compound & space group & system & theory & remark & highest optical phonon frequency at Γ [1/cm] & experiment \\
\hline
KGaSe2 & I-42d & - & DFT-PBEsol & without LO-TO splitting & 253 & - \\
antifluorite Rb2Se & Fm-3m & - & DFT-r2SCAN & without LO-TO splitting & 101 & - \\
Sb$_{2}$Te$_{3}$ & - & 2D form, +1.5% biaxial strain in its plane & DFT (LDA) & without LO-TO splitting & 174 & - \\
tetragonal rutile SnO$_{2}$ & - & +2.4% biaxial strain in the (001) plane & PET-OMat-S+D3(BJ) (machine-learned potential) & without LO-TO splitting & 682 & unstrained SnO2 (rutile, P42/mnm): highest zone-centre phonon 782 cm⁻¹ (single crystal, B2g, Raman active) \\